Calculated properties

| compound | symmetry | functional | remark | mixing enthalpy with respect to P21/m LaInZnTe<sub>3</sub> and P21/m LaInZnSe<sub>3</sub> [meV atom⁻¹] |
|---|---|---|---|---|
| La2In2Zn2TeSe5 | Pm | AM05 | doubtful: it includes the strain energy of another functional's geometry | 6.272 |